Simulation summary

## Ti2Pt2Cu2InAl (P-4m2), Nb substituting for Ti (14-fold site), 1 in 8
MACE-MPA-0 (machine-learned potential) results
substitution energy: 0.83 eV

## nickel boride (Ni₃B) (Cmcm), Zn incorporated on the Ni sublattice (14-fold site), on 1 of 18 sublattice sites
DFT (LDA) results
remark: doubtful: it includes the strain energy of another functional's geometry
substitution energy: 0.10 eV